First-principles data

LAK on r²SCAN geometries gives an O atom (bonded to 3 Ga; 3.30 Å from the defect) at an O vacancy with one H 2.9 Å away (charge -1; as H on metal; the missing O was bonded to 3 Ga; the metals nearest to the vacant site are Ga at 1.3 Å, Ga at 1.6 Å, Ga at 2.6 Å, Ga at 3.5 Å and Ga at 3.5 Å) in amorphous Ga2O3 (remark: such values missed their lab check; a learned potential made the glass; metals trap two of the electrons) a C_Q(¹⁷O) of 5.38 MHz.